Computed values

According to SevenNet-l3i5 (machine-learned potential), the Ta_Zr defect in tetragonal Ga5MnZr (#123) (1-in-4 replacement) has a substitution energy of 1.4 eV.
According to r²SCAN+rVV10, the Y_La defect (3-fold site) in orthorhombic SnPt2La5 (#69) (1-in-20 replacement) has a substitution energy of -0.1 eV.
According to WC, the Co_Be defect in zincblende beryllium sulphide (1-in-27 replacement) (remark: doubtful: it includes the strain energy of another functional's geometry) has a substitution energy of 2.4 eV.
At the PET-OMAD-S (machine-learned potential) level, the In_Hg defect (site 1 of 3) in triclinic Sn2Hg3Ag4Se9 (#1) (1-in-6 replacement) shows a substitution energy of -0.9 eV.
At the r2SCAN level, the Sr_Ba defect (site 2 of 4) in trigonal Al13Ba7 (#164) (1-in-14 replacement) shows a substitution energy of -0.1 eV.
According to r2SCAN, Cu substituting for Mg in MgCdZn2Se4 (I-42m) (1 in 5) has a substitution energy of 3.1 eV.
According to OFR2, Zr substituting for Ac in AcScO3 (Imma) (1 in 8) (remark: doubtful: it includes the strain energy of another functional's geometry) has a substitution energy of 3.3 eV.
At the r2SCAN level, the Al_Ga defect (site 4 of 4) in tetragonal Ga9TiSc2 (#123) (1-in-18 replacement) shows a substitution energy of 0.0 eV.
According to HSE06, the Ge_P defect (site 5 of 8) in monoclinic GaIn7P8 (#8) (1-in-16 replacement) has a substitution energy of 1.8 eV.
According to LDA, the Ti_Sc defect (site 1 of 3) in rhombohedral Sc2S3 (scandium sesquisulfide) (#148) (1-in-12 replacement) has a substitution energy of 1.6 eV.
According to r2SCAN, the Ir_Si defect in L12 trinickel silicide (1-in-8 replacement) has a substitution energy of 2.9 eV.
At the HSE06 level, the Ca_Ag defect (site 2 of 2) in orthorhombic Ag3PS4 (silver tetrathiophosphate) (#31) (1-in-12 replacement) (remark: doubtful: it includes the strain energy of another functional's geometry) shows a substitution energy of -1.6 eV.
According to HSE06, the Li_Bi defect in monoclinic TaBiBa2O6 (1-in-4 replacement) has a substitution energy of -0.4 eV.
At the N12 level, the Cd_Cu defect in tetragonal In2CuPSe2 (#119) (1-in-5 replacement) shows a substitution energy of 0.2 eV.
At the r2SCAN level, the Al_Pd defect in cubic PdSe2 (palladium diselenide) (#205) (1-in-8 replacement) shows a substitution energy of -0.6 eV.
At the PBEsol level, the Cl_O defect (next to 3 Ir) in rhombohedral Ir3MoO8 (#148) (1-in-16 replacement) shows a substitution energy of 2.8 eV.
At the optB86b-vdW level, Nb substituting for Sn in CaSnO3 (R-3) (1 in 8) (remark: doubtful: it includes the strain energy of another functional's geometry) shows a substitution energy of -2.2 eV.
According to AM05, the In_Al defect in hexagonal Al3Cu3Ni2 (#189) (1-in-9 replacement) (remark: doubtful: it includes the strain energy of another functional's geometry) has a substitution energy of 1.2 eV.
According to r²SCAN+D3(BJ)-ATM+SOC, P substituting for Se (site 9 of 10) in TaTi2Sn2Se10 (P3m1) (1 in 30) (remark: doubtful: it includes the strain energy of another functional's geometry) has a substitution energy of 1.7 eV.
At the PET-OMAD-S (machine-learned potential) level, the Li_Ag defect in cubic AgPtNb6 (#200) (1-in-4 replacement) shows a substitution energy of 0.3 eV.
At the HSE06 level, Br substituting for Se (site 3 of 3) in Mg2Zn4S3Se3 (Pm) (1 in 6) (remark: doubtful: it includes the strain energy of another functional's geometry) shows a substitution energy of 1.9 eV.
According to r2SCAN, the Li_Na defect (site 2 of 2) in rhombohedral SnCaNa2Br6 (#146) (1-in-6 replacement) has a substitution energy of 0.2 eV.
At the SevenNet-l3i5 (machine-learned potential) level, the Ag_Mo defect in γ-molybdenum monocarbide (1-in-18 replacement) shows a substitution energy of 5.6 eV.
According to PET-OMat-S (machine-learned potential), the Co_Fe defect in tetragonal FeMoV2 (#123) (1-in-8 replacement) has a substitution energy of 0.1 eV.